1. bare Ru(0001) versus amorphous Si2N2O with 1.7 NH2, 3.4 OH and 3.4 NH per nm², initial uptake of tricarbonyl(trimethylenemethane)ruthenium after the inhibitor aniline (100 Pa; a full layer wherever it stays), precursor at 10 Pa: transition-state theory on r²SCAN+rVV10 (no better than guessing on published processes) (remark: this method missed its lab check on sticking probabilities; first steps on ideal surfaces, not a film's selectivity; one patch of a glass that a learned potential made; the limits are for a further step that takes 1 s or no time; the slab has a lower form; this approach missed its lab check on selectivity; uptake on Ru(0001) may be too high) lower limit of log10 of the uptake-rate ratio Ru(0001)/Si₂N₂O at 150 °C 9.1, lower limit of log10 of the uptake-rate ratio Ru(0001)/Si₂N₂O at 250 °C 8.3, lower limit of log10 of the uptake-rate ratio Ru(0001)/Si₂N₂O at 350 °C 7.7, upper limit of log10 of the uptake rate on Ru(0001) over that on Si₂N₂O at 150 °C 12.5, upper limit of log10 of the uptake rate on Ru(0001) over that on Si₂N₂O at 250 °C 13.6, upper limit of log10 of the uptake rate on Ru(0001) over that on Si₂N₂O at 350 °C 12.3